DFT results

Calculations on ScCu2AlO4 (scandium copper aluminum oxide) [P-3m1] with SCAN (remark: doubtful) yield a harmonic average of the effective mass of holes over crystal directions of 1.273 m₀.

With GGA-PBEsol, we obtain for lanthanum lutetium oxide (LaLuO3) [P-3m1] a harmonic average of the effective mass of holes over crystal directions of 5.794 m₀, a G_VRH of 32.81 GPa, a VRH-averaged elastic modulus E of 91.27 GPa, a stiffness matrix element C11 of 221.1 GPa and a stiffness matrix element C12 of 155.6 GPa.

With GGA-PBEsol, we obtain for CuAu-ordered GaAlN2 [P-4m2] a harmonic average of the effective mass of holes over crystal directions of 0.512 m₀.

With revPBE, we obtain for monoclinic hafnium oxide (under 7.5 GPa pressure) (remark: doubtful) a harmonic average of the effective mass of holes over crystal directions of 1.492 m₀.

Calculations on SnGeS2 [Cc] with GGA-PBEsol yield a harmonic average of the effective mass of holes over crystal directions of 0.412 m₀.

With r²SCAN, we obtain for smithsonite (zinc carbonate) [R-3c] (under 15 GPa pressure) a harmonic average of the effective mass of holes over crystal directions of 1.587 m₀.

With GGA-PBE, we obtain for Ba2ZrTiO6 (barium zirconium titanium oxide) [P4/mmm] (remark: doubtful) a harmonic average of the effective mass of holes over crystal directions of 1.344 m₀.

With GGA-PBEsol, we obtain for calcium carbonate (CaCO3) [Pnma] (in the PbCO3 lattice) (remark: doubtful) a harmonic average of the effective mass of holes over crystal directions of 2.805 m₀.

Calculations on Pb2HfZrO6 (lead hafnium zirconium oxide) [R3m] with GGA-PBE yield a harmonic average of the effective mass of holes over crystal directions of 0.852 m₀.

With GGA-PBEsol, we obtain for BaCaTi2O6 [P4/mmm] (+4.5% shear strain between [110] and [001]) a harmonic average of the effective mass of holes over crystal directions of 1.152 m₀, a ΔE vs. the undeformed cell of 7.116 meV/atom and a shearing stress (τ) of 4.305 GPa.

Calculations on Ga5AlP5As [Cm] (under 0.5 GPa pressure) with GGA-PBE yield a harmonic average of the effective mass of holes over crystal directions of 0.210 m₀.

Calculations on SiWO5 [I4mm] with GGA-PBE (remark: doubtful) yield a harmonic average of the effective mass of holes over crystal directions of 1.390 m₀.

Calculations on Na2TaNbO6 (sodium tantalum niobium oxide) [R-3] (-1% axial strain in the [0001] direction) with r2SCAN+rVV10 (remark: doubtful) yield a harmonic average of the effective mass of holes over crystal directions of 3.344 m₀.

Calculations on MnBiS2Cl [C2/m] (+2% equibiaxial strain in (001)) with GGA-PBEsol (remark: doubtful: the gap is so narrow that the bands may be inverted) yield a harmonic average of the effective mass of holes over crystal directions of 0.528 m₀.

Calculations on OsSbS [P21/c] (+3% uniaxial strain along [100]) with GGA-PBEsol (remark: doubtful) yield a harmonic average of the effective mass of holes over crystal directions of 0.566 m₀.

Calculations on diopside (calcium magnesium metasilicate) [C2/c] (+1% equibiaxial strain in (001)) with GGA-PBEsol yield a harmonic average of the effective mass of holes over crystal directions of 1.964 m₀, a ΔE vs. the undeformed cell of 1.250 meV/atom and an average in-plane stress (σxx + σyy)/2 (tensile > 0) of 2.138 GPa.

With GGA-PBEsol, we obtain for zinc-blende aluminum antimonide a harmonic average of the effective mass of holes over crystal directions of 0.174 m₀. Experiment gives it a hole mass of 0.39 m_e.

Calculations on pyrite-type CdSe2 (-1% equibiaxial strain in (001)) with GGA-PBEsol yield a harmonic average of the effective mass of holes over crystal directions of 0.363 m₀, a ΔE vs. the undeformed cell of 1.292 meV/atom and an average in-plane stress (σxx + σyy)/2 (tensile > 0) of -0.787 GPa.

Calculations on SnZn3O4 (tin zinc oxide) [C2/m] with GGA-PBEsol yield a harmonic average of the effective mass of holes over crystal directions of 1.103 m₀.

Calculations on SnGe2O6 [C222] (under 4 GPa pressure) with r²SCAN (remark: doubtful) yield a harmonic average of the effective mass of holes over crystal directions of 3.221 m₀.

With GGA-PBE, we obtain for In8P7As [Cm] (-1% biaxial strain in the (010) plane) a harmonic average of the effective mass of holes over crystal directions of 0.085 m₀, a ΔE vs. the undeformed cell of 2.005 meV/atom and an average in-plane stress (σxx + σyy)/2 (tensile > 0) of -1.189 GPa.

With r²SCAN, we obtain for demicheleite-(Cl) (bismuth sulfochloride) (-0.5% equibiaxial strain in (001)) a harmonic average of the effective mass of holes over crystal directions of 0.794 m₀.

With GGA-PBEsol, we obtain for silicon pyrophosphate (SiP2O7) [P63/m] (+2% equibiaxial strain in (0001)) (remark: doubtful) a harmonic average of the effective mass of holes over crystal directions of 1.820 m₀.

Calculations on Sn2SiGeO8 [Pmmm] (+0.5% uniaxial strain along [100]) with r2SCAN+D3(BJ) yield a harmonic average of the effective mass of holes over crystal directions of 1.728 m₀.

Calculations on YSc2In2N5 (yttrium scandium indium nitride) [Cmcm] with GGA-PBEsol yield a harmonic average of the effective mass of holes over crystal directions of 0.362 m₀ and a configurational energy (I4mm ordering taken as zero) of -1.591 meV/atom.

Calculations on a sheet of titanium dibromide (TiBr2) (uniaxial ε = +1.2% along the shortest lattice translation) with r2SCAN+rVV10 (remark: doubtful: the gap is so narrow that the bands may be inverted) yield a harmonic average of the effective mass of holes over crystal directions of 2.161 m₀.

Calculations on SiTeO4 [Cmmm] with GGA-PBE yield a harmonic average of the effective mass of holes over crystal directions of 0.500 m₀, a G_VRH of 86.18 GPa, a VRH-averaged elastic modulus E of 224.6 GPa, a Voigt-Reuss-Hill Poisson ratio ν_VRH of 0.303, a longitudinal wave speed cL in a polycrystal of 7.511 km/s and a transverse wave speed cT in a polycrystalline solid of 3.992 km/s.

Calculations on SiO2 [P6222] (+1% uniaxial strain along [1-100]) with GLLB-SC (remark: doubtful) yield a harmonic average of the effective mass of holes over crystal directions of 3.128 m₀.

Calculations on BaSr2MgGe2O8 [P-3m1] with GLLB-SC (remark: doubtful) yield a harmonic average of the effective mass of holes over crystal directions of 2.115 m₀.

With GGA-PBE, we obtain for HfZr4O10 (hafnium zirconium oxide) [R-3m] a harmonic average of the effective mass of holes over crystal directions of 0.715 m₀.

Calculations on CdPbO2 (cadmium lead oxide) [P4/nmm] with rev-vdW-DF2 (remark: doubtful) yield a harmonic average of the effective mass of holes over crystal directions of 1.135 m₀.

Calculations on Na3NbO8 [I-42m] (-2% biaxial strain in the (001) plane) with GGA-PBE yield a harmonic average of the effective mass of holes over crystal directions of 5.720 m₀, a ΔE vs. the undeformed cell of 4.508 meV/atom and an average in-plane stress (σxx + σyy)/2 (tensile > 0) of -2.704 GPa.